1. β-Si$_3$N$_4$, interstitial Li atom, direction-averaged, q = +1, n$_{def}$ = 1e20 cm⁻³, carrier-phonon scattering not included: HSE06 (partly with r²SCAN force constants) + T-matrix and Boltzmann transport (remark: the same calculation in r2SCAN missed its lab check on dopants that give free carriers; the defect's scattering is probably a little low; this method makes the pure crystal's conductivity far too high; rough, as an atom is too loosely held to be harmonic) added thermal resistivity at 300 K 0.82 m K/kW